Simulation summary

When C4H10N2O4 (Pccn) (-1% biaxial strain in the (010) plane) is calculated with HSE06+D3(BJ) (remark: doubtful), the hole mass (harmonic mean over directions) is 3.185 m_e.
We ran r2SCAN+D3(BJ) on C3H3N7S3 (P-1) (remark: doubtful) and found that its hole mass (harmonic mean over directions) is 4.656 m_e.